Calculated properties

Q: What does HSE06 hybrid DFT give for AsGe2Mg2PSb2 (space group C2, no. 5)?
A: The isotropic shear modulus μ (Hill approximation) is 26.22 GPa, the VRH-averaged elastic modulus E is 67.52 GPa, the enthalpy of mixing ΔH_mix from the C2 end members Mg2Ge2PAs3 and Mg2Ge2PSb3 is 22.65 meV/atom, the Hill-averaged Poisson ratio is 0.288, the polycrystalline P-wave velocity is 4.585 km s⁻¹ and the speed of sound (shear waves, polycrystal) is 2.502 km s⁻¹.

Task: estimate the MACE-MPA-0 (machine-learned potential) result for In6AlGa3P4As6 (space group Pm).
Answer: isotropic shear modulus μ (Hill approximation) 25.88 GPa, VRH-averaged elastic modulus E 67.86 GPa, highest Γ-point phonon frequency of the simulation cell 344.4 cm^-1, enthalpy of mixing ΔH_mix from the R3m end members In3Ga2P2As3 and In3Al2P2As3 -1.814 meV/atom, Hill-averaged Poisson ratio 0.311 and Vickers hardness predicted by an empirical model 3.907 GPa

Task: estimate the PET-OMat-S (machine-learned potential) result for Ti3MoCu2 (space group P4/mmm).
Answer: isotropic shear modulus μ (Hill approximation) 38.42 GPa, VRH-averaged elastic modulus E 105.1 GPa, elastic stiffness c11 182.6 GPa, elastic stiffness c12 122.5 GPa, elastic stiffness c13 107.2 GPa and elastic stiffness c33 159.1 GPa

Task: estimate the vdW-DF2 result for Ba2NSbSr (space group P4/mmm, no. 123).
Answer: isotropic shear modulus μ (Hill approximation) 27.25 GPa, VRH-averaged elastic modulus E 65.84 GPa, elastic stiffness c11 73.31 GPa, elastic stiffness c12 15.98 GPa, elastic stiffness c13 20.57 GPa and elastic stiffness c33 77.71 GPa

Q: What does DFT (PBEsol) give for Ba2O6SrZn3 (space group C2, no. 5)?
A: The isotropic shear modulus μ (Hill approximation) is 33.71 GPa, the VRH-averaged elastic modulus E is 90.34 GPa, the highest Γ-point phonon frequency of the simulation cell is 625.2 cm^-1, the enthalpy of mixing ΔH_mix from the P3121 end members BaZnO2 and SrZnO2 is 1.481 meV/atom, the Hill-averaged Poisson ratio is 0.340 and the polycrystalline P-wave velocity is 4.946 km s⁻¹.

Task: estimate the MACE-MPA-0 (machine-learned potential) result for B8Cr4NbTa3 (space group Cm, no. 8).
Answer: isotropic shear modulus μ (Hill approximation) 175.2 GPa, VRH-averaged elastic modulus E 437.3 GPa, highest Γ-point phonon frequency of the simulation cell 731.0 cm^-1, enthalpy of mixing ΔH_mix from the Amm2 end members NbCrB2 and TaCrB2 -0.704 meV/atom, Hill-averaged Poisson ratio 0.248 and polycrystalline P-wave velocity 7.354 km s⁻¹

Task: estimate the SevenNet-0 (machine-learned potential) result for Hf6VZn5 (space group Cmmm).
Answer: isotropic shear modulus μ (Hill approximation) 13.68 GPa, VRH-averaged elastic modulus E 39.57 GPa, Hill-averaged Poisson ratio 0.446, polycrystalline P-wave velocity 3.545 km s⁻¹, speed of sound (shear waves, polycrystal) 1.106 km s⁻¹ and Debye temperature from elastic constants 143.3 K

Q: What does r2SCAN meta-GGA give for Rb4STe (space group R-3m, no. 166)?
A: The isotropic shear modulus μ (Hill approximation) is 5.94 GPa, the VRH-averaged elastic modulus E is 15.69 GPa, the elastic stiffness c11 is 21.46 GPa, the elastic stiffness c12 is 10.90 GPa, the elastic stiffness c13 is 11.08 GPa and the elastic stiffness c33 is 23.17 GPa.

Task: estimate the r2SCAN meta-GGA result for cubic calcium metagermanate perovskite (space group Pm-3m, no. 221).
Answer: isotropic shear modulus μ (Hill approximation) 136.1 GPa, VRH-averaged elastic modulus E 334.6 GPa, elastic stiffness c11 362.1 GPa, elastic stiffness c12 127.6 GPa, elastic stiffness c44 150.4 GPa and Hill-averaged Poisson ratio 0.229
Experimentally, CaGeO3 (perovskite, Pnma) has a shear modulus of 109 GPa (isotropic aggregate value).

Task: estimate the PET-OMAD-S (machine-learned potential) result for Au4Ag2LiCd2 (space group Cm).
Answer: isotropic shear modulus μ (Hill approximation) 30.72 GPa, VRH-averaged elastic modulus E 84.22 GPa, highest Γ-point phonon frequency of the simulation cell 319.4 cm^-1, enthalpy of mixing ΔH_mix from the C2/m end members Au4Ag2Li3 and Au4Ag2Cd3 -13.45 meV/atom, Hill-averaged Poisson ratio 0.371 and polycrystalline P-wave velocity 3.341 km s⁻¹

Q: What does r2SCAN+rVV10 give for Fe3As (space group Pm-3m) (remark: doubtful)?
A: The isotropic shear modulus μ (Hill approximation) is 68.88 GPa, the VRH-averaged elastic modulus E is 180.9 GPa, the elastic stiffness c11 is 217.6 GPa, the elastic stiffness c12 is 132.8 GPa, the elastic stiffness c44 is 95.41 GPa and the atomic orbital magnetic moment (most magnetic element) is 0.041 Bohr magnetons.

Q: What does SevenNet-0 (machine-learned potential) give for Ca4GeMg4Si3 (space group I4mm, no. 107)?
A: The isotropic shear modulus μ (Hill approximation) is 20.64 GPa, the VRH-averaged elastic modulus E is 54.93 GPa, the highest Γ-point phonon frequency of the simulation cell is 263.1 cm^-1, the enthalpy of mixing ΔH_mix from the P4/nmm end members CaMgGe and CaMgSi is 0.006 meV/atom, the Hill-averaged Poisson ratio is 0.331 and the polycrystalline P-wave velocity is 5.778 km s⁻¹.

Q: What does DFT (PBEsol) give for CrH6K3 (space group Fm-3m, no. 225)?
A: The isotropic shear modulus μ (Hill approximation) is 15.42 GPa, the VRH-averaged elastic modulus E is 38.42 GPa, the elastic stiffness c11 is 56.69 GPa, the elastic stiffness c12 is 9.45 GPa, the elastic stiffness c44 is 11.51 GPa and the maximum local spin moment is 2.219 Bohr magnetons.

Q: What does MEAM (force field) give for CoFe5Ni4 (space group P4/m, no. 83) (remark: doubtful: it relaxed to a cell whose proportions differ from the given one's by over 8%)?
A: The isotropic shear modulus μ (Hill approximation) is 69.31 GPa, the VRH-averaged elastic modulus E is 185.1 GPa, the elastic stiffness c11 is 271.5 GPa, the elastic stiffness c12 is 154.8 GPa, the elastic stiffness c13 is 134.0 GPa and the elastic stiffness c33 is 301.1 GPa.

Task: estimate the MACE-MPA-0 (machine-learned potential) result for Ba4HfO12Ru3 (space group R-3m, no. 166).
Answer: isotropic shear modulus μ (Hill approximation) 39.54 GPa, VRH-averaged elastic modulus E 105.8 GPa, elastic stiffness c11 175.7 GPa, elastic stiffness c12 70.86 GPa, elastic stiffness c13 69.65 GPa and elastic stiffness c33 208.6 GPa

Task: estimate the MACE-MPA-0 (machine-learned potential) result for RuOsPO5 (space group C2/c).
Answer: isotropic shear modulus μ (Hill approximation) 38.19 GPa, VRH-averaged elastic modulus E 103.2 GPa, highest Γ-point phonon frequency of the simulation cell 910.9 cm^-1, enthalpy of mixing ΔH_mix from the I41/amd end members Os2PO5 and Ru2PO5 -11.66 meV/atom, Hill-averaged Poisson ratio 0.351 and polycrystalline P-wave velocity 4.777 km s⁻¹

Q: What does PET-MAD-S 1.6+D3(BJ) (machine-learned potential) give for H2I4LaSc (space group C2/m, no. 12)?
A: The isotropic shear modulus μ (Hill approximation) is 14.26 GPa, the VRH-averaged elastic modulus E is 35.98 GPa, the highest Γ-point phonon frequency of the simulation cell is 952.6 cm^-1, the enthalpy of mixing ΔH_mix from the P63/mmc end members LaHI2 and ScHI2 is 31.35 meV/atom and the Hill-averaged Poisson ratio is 0.262.

Q: What does MACE-MPA-0 (machine-learned potential) give for Co8In3Mn4Zn (space group Pm-3m, no. 221)?
A: The isotropic shear modulus μ (Hill approximation) is 65.49 GPa, the VRH-averaged elastic modulus E is 170.5 GPa, the highest Γ-point phonon frequency of the simulation cell is 259.5 cm^-1, the enthalpy of mixing ΔH_mix from the Fm-3m end members MnCo2Zn and MnCo2In is 10.91 meV/atom, the Hill-averaged Poisson ratio is 0.301 and the polycrystalline P-wave velocity is 5.161 km s⁻¹.

Task: estimate the SevenNet-l3i5 (machine-learned potential) result for NNbO (space group I4_1md, no. 109).
Answer: isotropic shear modulus μ (Hill approximation) 39.78 GPa, VRH-averaged elastic modulus E 111.2 GPa, elastic stiffness c11 381.8 GPa, elastic stiffness c12 125.8 GPa, elastic stiffness c13 133.8 GPa and elastic stiffness c33 188.4 GPa

Task: estimate the PET-OMat-S (machine-learned potential) result for As2GaNi7 (space group I4/mmm, no. 139).
Answer: isotropic shear modulus μ (Hill approximation) 52.42 GPa, VRH-averaged elastic modulus E 141.9 GPa, elastic stiffness c11 206.2 GPa, elastic stiffness c12 122.8 GPa, elastic stiffness c13 149.8 GPa and elastic stiffness c33 194.9 GPa

Task: estimate the MACE-MPA-0 (machine-learned potential) result for CCr2N3Ti2 (space group R-3m, no. 166).
Answer: isotropic shear modulus μ (Hill approximation) 149.1 GPa, VRH-averaged elastic modulus E 373.4 GPa, elastic stiffness c11 447.9 GPa, elastic stiffness c12 170.4 GPa, elastic stiffness c13 161.3 GPa and elastic stiffness c33 386.5 GPa

Q: What does EAM (force field) give for AgCu2Pt (space group I4/mmm, no. 139) (remark: doubtful: it relaxed to a cell whose proportions differ from the given one's by over 8%)?
A: The isotropic shear modulus μ (Hill approximation) is 44.86 GPa, the VRH-averaged elastic modulus E is 121.8 GPa, the elastic stiffness c11 is 193.6 GPa, the elastic stiffness c12 is 111.0 GPa, the elastic stiffness c13 is 131.0 GPa and the elastic stiffness c33 is 151.9 GPa.

Q: What does MACE-MPA-0 (machine-learned potential) give for Ge4PdPt3Zr4 (space group Pm, no. 6)?
A: The isotropic shear modulus μ (Hill approximation) is 79.26 GPa, the VRH-averaged elastic modulus E is 205.6 GPa, the highest Γ-point phonon frequency of the simulation cell is 232.5 cm^-1, the enthalpy of mixing ΔH_mix from the Pnma end members ZrPtGe and ZrPdGe is -2.454 meV/atom, the Hill-averaged Poisson ratio is 0.297 and the polycrystalline P-wave velocity is 5.056 km s⁻¹.

Q: What does EAM (force field) give for Co2Ni3Pt2 (space group I4/mmm, no. 139)?
A: The isotropic shear modulus μ (Hill approximation) is 54.06 GPa, the VRH-averaged elastic modulus E is 147.4 GPa, the elastic stiffness c11 is 270.1 GPa, the elastic stiffness c12 is 130.9 GPa, the elastic stiffness c13 is 166.8 GPa and the elastic stiffness c33 is 179.7 GPa.